PET-OMat-S (machine-learned potential) run on Ag4V (C2/m) finished: Hill shear modulus = 29.14 GPa, Hill-averaged Young's modulus = 78.43 GPa, maximum zone-centre vibrational frequency of the computational cell = 182.1 cm-1, Poisson's ratio νH in the Hill approximation = 0.346, longitudinal wave velocity of the polycrystalline aggregate = 3.660 km/s, vt (polycrystal) = 1.777 km/s
PET-OMat-S (machine-learned potential) run on AgAu5Sb (P4/mmm) finished: Hill shear modulus = 14.62 GPa, Hill-averaged Young's modulus = 41.73 GPa, C11 = 110.8 GPa, C12 = 81.67 GPa, C13 = 90.47 GPa, C33 = 116.4 GPa
PET-OMat-S (machine-learned potential) run on FeNaP2Ru (F222), F222 atomic arrangement finished: Hill shear modulus = 63.54 GPa, Hill-averaged Young's modulus = 153.6 GPa, maximum zone-centre vibrational frequency of the computational cell = 428.8 cm-1, energy relative to the I-4m2 ordering = -14.67 meV/atom, Poisson's ratio νH in the Hill approximation = 0.208, longitudinal wave velocity of the polycrystalline aggregate = 5.631 km/s
DFT (PBEsol) run on Lu6O6S2Se (P-31m) finished: Hill shear modulus = 72.73 GPa, Hill-averaged Young's modulus = 184.5 GPa, C11 = 222.8 GPa, C12 = 97.67 GPa, C13 = 83.19 GPa
Stillinger-Weber (force field) run on ordered Cd0.4Hg0.6S0.4Te0.6 (Cm) finished: Hill shear modulus = 20.27 GPa, Hill-averaged Young's modulus = 53.48 GPa, Poisson's ratio νH in the Hill approximation = 0.320, longitudinal wave velocity of the polycrystalline aggregate = 3.290 km/s, vt (polycrystal) = 1.694 km/s, Debye temperature (elastic) = 181.9 K
DFT (r2SCAN) run on CsNa2BiSe4 (I-42m) finished: Hill shear modulus = 7.68 GPa, Hill-averaged Young's modulus = 20.15 GPa, C11 = 36.85 GPa, C12 = 17.73 GPa, C13 = 10.68 GPa
DFT (r2SCAN) run on AlNi4W (F-43m) (remark: doubtful) finished: Hill shear modulus = 97.22 GPa, Hill-averaged Young's modulus = 256.7 GPa, C11 = 335.4 GPa, C12 = 189.0 GPa, C44 = 117.6 GPa, maximum atom-resolved spin moment = 0.282 μB
PET-OMat-S (machine-learned potential) run on fluorite TiO2 (Fm-3m) finished: Hill shear modulus = 73.29 GPa, Hill-averaged Young's modulus = 199.8 GPa, C11 = 574.5 GPa, C12 = 78.47 GPa, C44 = 21.79 GPa, Poisson's ratio νH in the Hill approximation = 0.363; vs lab value: TiO2 (P42/mnm): Poisson's ratio 0.28 (296 K, purity 99.6%, sample density 4.01 g/cm3); TiO2 (phase not stated): Young's modulus 280 GPa (typical, dense ceramic); TiO2 (rutile, P42/mnm): shear modulus 115 GPa (isotropic average)
DFT (r2SCAN) run on CdMg3Se4 (I-42m) finished: Hill shear modulus = 17.19 GPa, Hill-averaged Young's modulus = 46.34 GPa, C11 = 63.70 GPa, C12 = 44.25 GPa, C13 = 44.16 GPa
PET-OMat-S (machine-learned potential) run on CsCl-type RuTi finished: Hill shear modulus = 108.5 GPa, Hill-averaged Young's modulus = 276.9 GPa, C11 = 400.7 GPa, C12 = 109.2 GPa, C44 = 88.89 GPa, Poisson's ratio νH in the Hill approximation = 0.276
PET-OMat-S (machine-learned potential) run on In2LuNi (Cmcm) finished: Hill shear modulus = 33.82 GPa, Hill-averaged Young's modulus = 89.26 GPa, Poisson's ratio νH in the Hill approximation = 0.320, longitudinal wave velocity of the polycrystalline aggregate = 3.670 km/s, vt (polycrystal) = 1.889 km/s, Debye temperature (elastic) = 230.9 K
DFT (LDA) run on KO2Ta (R3m) finished: Hill shear modulus = 103.6 GPa, Hill-averaged Young's modulus = 258.7 GPa, C11 = 375.5 GPa, C12 = 109.4 GPa, C13 = 58.89 GPa
PET-OMat-S (machine-learned potential) run on Ta3MnFe2 (P4/mmm) finished: Hill shear modulus = 75.17 GPa, Hill-averaged Young's modulus = 201.9 GPa, C11 = 329.6 GPa, C12 = 152.3 GPa, C13 = 162.0 GPa, C33 = 314.6 GPa
MACE-MPA-0 (machine-learned potential) run on Sn3Ge12C (P3m1) finished: Hill shear modulus = 27.87 GPa, Hill-averaged Young's modulus = 72.57 GPa, C11 = 96.76 GPa, C12 = 42.91 GPa, C13 = 38.68 GPa, C33 = 115.9 GPa
PET-OMat-S (machine-learned potential) run on AgCoRu (P3m1) finished: Hill shear modulus = 71.38 GPa, Hill-averaged Young's modulus = 185.9 GPa, C11 = 303.1 GPa, C12 = 122.0 GPa, C13 = 79.39 GPa, C33 = 256.3 GPa
rev-vdW-DF2 run on AtNTi (Pmmn) finished: Hill shear modulus = 30.14 GPa, Hill-averaged Young's modulus = 73.71 GPa, Poisson's ratio νH in the Hill approximation = 0.223